Task: estimate the r2SCAN result for SrLaNbVO$_6$ (space group P2$_1$, #4).
Answer: E$_{form}$ -3.18 eV/atom

Q: What does r2SCAN+U give for Na4Mg2CrSiO8 (space group P1)?
A: The shear modulus is 33 GPa and the modulus of elasticity is 86 GPa.